DFT results

According to rev-vdW-DF2, tetragonal PdO [P42/mmc] has a shortest O-O distance of 2.697 Å, a shortest O-Pd distance of 2.040 Å and a shortest Pd-Pd distance of 3.062 Å. According to r2SCAN, the (1̄01) twin boundary in monoclinic ZrO₂ has a shortest O-O distance of 2.51 Å, a shortest O-Zr distance of 2.05 Å and a shortest Zr-Zr distance of 3.32 Å. At the rev-vdW-DF2 level, Magnéli phase V₅O₉ [P1̄] (remark: open d shells are described poorly without a U) shows a shortest O-O distance of 2.544 Å, a shortest O-V distance of 1.796 Å and a shortest V-V distance of 2.768 Å. At the r2SCAN level, the (212) twin boundary in rutile TiO2 (remark: may depend on the cell's size) shows a shortest O-O distance of 2.36 Å, a shortest O-Ti distance of 1.76 Å and a shortest Ti-Ti distance of 2.89 Å. According to r2SCAN, the (401)[010] symmetric tilt grain boundary in rutile SnO2 (remark: a lower structure may exist) has a shortest O-O distance of 2.52 Å, a shortest O-Sn distance of 1.93 Å and a shortest Sn-Sn distance of 3.06 Å.